r²SCAN run on Ca1 Pb1 Pd1 (P-62m) finished: second-order elastic constant C11 = 111 GPa, second-order elastic constant C12 = 47.7 GPa, second-order elastic constant C13 = 55.7 GPa, second-order elastic constant C33 = 65.0 GPa, second-order elastic constant C44 = 35.3 GPa
r²SCAN run on Al1 Au4 Mg1 (C2/m) finished: second-order elastic constant C46 = -1.0 GPa
r²SCAN run on Ag2 Ga4 Y3 (C2/m) finished: second-order elastic constant C44 = 53.3 GPa, second-order elastic constant C55 = 42.6 GPa, second-order elastic constant C66 = 57.2 GPa, second-order elastic constant C15 = -15.4 GPa, second-order elastic constant C25 = -1.3 GPa, second-order elastic constant C35 = -17.0 GPa
r²SCAN run on F11 Pd2 Sr1 (I4/mcm) finished: second-order elastic constant C11 = 84.7 GPa, second-order elastic constant C12 = 47.8 GPa, second-order elastic constant C13 = 33.4 GPa, second-order elastic constant C33 = 59.2 GPa, second-order elastic constant C44 = 23.3 GPa, second-order elastic constant C66 = 27.1 GPa
r²SCAN+rVV10 run on Ag1 Ca1 Cl5 K2 (Cmc21) finished: second-order elastic constant C44 = 10.7 GPa, second-order elastic constant C55 = 8.7 GPa, second-order elastic constant C66 = 9.0 GPa
r²SCAN run on Ga4 Sc3 Zn4 (Immm) finished: second-order elastic constant C11 = 98.7 GPa, second-order elastic constant C12 = 68.6 GPa, second-order elastic constant C13 = 66.5 GPa, second-order elastic constant C22 = 183 GPa, second-order elastic constant C23 = 45.1 GPa, second-order elastic constant C33 = 188 GPa
r²SCAN run on Mg3Pt3CuZn2 (P-62m) finished: second-order elastic constant C11 = 218 GPa, second-order elastic constant C12 = 115 GPa, second-order elastic constant C13 = 72.1 GPa, second-order elastic constant C33 = 272 GPa, second-order elastic constant C44 = 42.3 GPa
r²SCAN+rVV10 run on La6PtSe3S2 (C2/m) finished: second-order elastic constant C46 = -10.2 GPa
r²SCAN run on Ta3Fe2Ru (P4/mmm) finished: second-order elastic constant C11 = 371 GPa, second-order elastic constant C12 = 165 GPa, second-order elastic constant C13 = 163 GPa, second-order elastic constant C33 = 364 GPa, second-order elastic constant C44 = 79.4 GPa, second-order elastic constant C66 = 77.7 GPa
r²SCAN run on Sr2AgAl3 (Cm) finished: second-order elastic constant C11 = 74.5 GPa, second-order elastic constant C12 = 34.8 GPa, second-order elastic constant C13 = 19.9 GPa, second-order elastic constant C22 = 92.4 GPa, second-order elastic constant C23 = 31.7 GPa, second-order elastic constant C33 = 79.5 GPa
r²SCAN run on Ca2AuGe (P21/m) finished: second-order elastic constant C44 = 32.7 GPa, second-order elastic constant C55 = 22.3 GPa, second-order elastic constant C66 = 28.9 GPa, second-order elastic constant C15 = -5.4 GPa, second-order elastic constant C25 = -0.9 GPa, second-order elastic constant C35 = -3.4 GPa
r²SCAN run on Au1 Pt4 Zn5 (P4/mmm) finished: second-order elastic constant C11 = 284 GPa, second-order elastic constant C12 = 112 GPa, second-order elastic constant C13 = 153 GPa, second-order elastic constant C33 = 208 GPa, second-order elastic constant C44 = 63.2 GPa, second-order elastic constant C66 = 55.2 GPa
r²SCAN run on C2 La3 N3 Rh2 (I4/mmm) finished: second-order elastic constant C11 = 234 GPa, second-order elastic constant C12 = 165 GPa, second-order elastic constant C13 = 97.4 GPa, second-order elastic constant C33 = 328 GPa, second-order elastic constant C44 = 69.8 GPa, second-order elastic constant C66 = 131 GPa
r²SCAN run on Ir1 Sn3 V12 (Pmmm) finished: second-order elastic constant C11 = 275 GPa, second-order elastic constant C12 = 80.0 GPa, second-order elastic constant C13 = 71.6 GPa, second-order elastic constant C22 = 273 GPa, second-order elastic constant C23 = 65.8 GPa, second-order elastic constant C33 = 282 GPa
r²SCAN run on Ga3 Y2 (Cmcm) finished: second-order elastic constant C11 = 114 GPa, second-order elastic constant C12 = 39.4 GPa, second-order elastic constant C13 = 40.9 GPa, second-order elastic constant C22 = 178 GPa, second-order elastic constant C23 = 39.7 GPa, second-order elastic constant C33 = 177 GPa
r²SCAN run on Ag3 P1 Se4 (Pmn21) finished: second-order elastic constant C44 = 12.2 GPa, second-order elastic constant C55 = 10.8 GPa, second-order elastic constant C66 = 9.0 GPa
r²SCAN run on P1 Pd1 Rh1 (P4/nmm) finished: second-order elastic constant C11 = 250 GPa, second-order elastic constant C12 = 147 GPa, second-order elastic constant C13 = 121 GPa, second-order elastic constant C33 = 353 GPa, second-order elastic constant C44 = 36.4 GPa, second-order elastic constant C66 = 106 GPa
r²SCAN run on Ge2 Ni2 Pd1 Pt1 (P4mm) finished: second-order elastic constant C11 = 238 GPa, second-order elastic constant C12 = 164 GPa, second-order elastic constant C13 = 150 GPa, second-order elastic constant C33 = 328 GPa, second-order elastic constant C44 = 43.8 GPa, second-order elastic constant C66 = 75.5 GPa
r²SCAN run on Ga1 Sc1 Sn1 (Cmcm) finished: second-order elastic constant C44 = 30.0 GPa, second-order elastic constant C55 = 76.8 GPa, second-order elastic constant C66 = 43.0 GPa
r²SCAN run on Gd3 O1 Sc1 (Pm-3m) finished: second-order elastic constant C11 = 93.1 GPa, second-order elastic constant C12 = 48.6 GPa, second-order elastic constant C44 = 47.6 GPa
r²SCAN run on NiGe2 (Fm-3m) finished: second-order elastic constant C11 = 166 GPa, second-order elastic constant C12 = 100 GPa, second-order elastic constant C44 = 41.6 GPa
r²SCAN+rVV10 run on B2 Ba3 S6 (C2/c) finished: second-order elastic constant C46 = -1.9 GPa
r²SCAN+rVV10 run on Sr3SeS2 (Immm) finished: second-order elastic constant C44 = 25.6 GPa, second-order elastic constant C55 = 51.6 GPa, second-order elastic constant C66 = 25.8 GPa
r²SCAN+rVV10 run on Ag1 Bi1 O2 (P21/m) finished: second-order elastic constant C44 = 24.1 GPa, second-order elastic constant C55 = 19.1 GPa, second-order elastic constant C66 = 13.5 GPa, second-order elastic constant C15 = 16.8 GPa, second-order elastic constant C25 = -5.3 GPa, second-order elastic constant C35 = -14.5 GPa
r²SCAN+rVV10 run on In1 Se2 Sn1 (R-3m) finished: second-order elastic constant C11 = 79.1 GPa, second-order elastic constant C12 = 42.9 GPa, second-order elastic constant C13 = 50.5 GPa, second-order elastic constant C33 = 77.6 GPa, second-order elastic constant C44 = 30.1 GPa, second-order elastic constant C14 = 11.0 GPa
r²SCAN run on Rh1 Se2 Y3 (Immm) finished: second-order elastic constant C44 = 32.5 GPa, second-order elastic constant C55 = 49.7 GPa, second-order elastic constant C66 = 31.6 GPa
r²SCAN run on Pd1 Sn1 Ti6 (Pm-3) finished: second-order elastic constant C11 = 227 GPa, second-order elastic constant C12 = 82.9 GPa, second-order elastic constant C44 = 54.5 GPa
r²SCAN+rVV10 run on C20H24N6NiO4 (P-1) finished: second-order elastic constant C44 = 4.9 GPa, second-order elastic constant C55 = 10.9 GPa, second-order elastic constant C66 = 6.1 GPa, second-order elastic constant C14 = 1.0 GPa, second-order elastic constant C15 = 1.4 GPa, second-order elastic constant C16 = -1.3 GPa
r²SCAN run on Pd1 Zn3 Zr4 (P4/mmm) finished: second-order elastic constant C11 = 148 GPa, second-order elastic constant C12 = 107 GPa, second-order elastic constant C13 = 106 GPa, second-order elastic constant C33 = 150 GPa, second-order elastic constant C44 = 57.5 GPa, second-order elastic constant C66 = 63.2 GPa
r²SCAN+U run on As2 Fe1 K1 O7 (P-1) finished: second-order elastic constant C11 = 75.9 GPa, second-order elastic constant C12 = 24.1 GPa, second-order elastic constant C13 = 35.5 GPa, second-order elastic constant C22 = 95.4 GPa, second-order elastic constant C23 = 9.9 GPa, second-order elastic constant C33 = 80.7 GPa
r²SCAN run on Ti5MnRh4 (P4/mmm) finished: second-order elastic constant C11 = 328 GPa, second-order elastic constant C12 = 105 GPa, second-order elastic constant C13 = 143 GPa, second-order elastic constant C33 = 317 GPa, second-order elastic constant C44 = 60.2 GPa, second-order elastic constant C66 = 61.1 GPa
r²SCAN+rVV10 run on C12H23NO6 (P1) finished: second-order elastic constant C45 = -1.2 GPa, second-order elastic constant C46 = -1.4 GPa, second-order elastic constant C56 = 1.2 GPa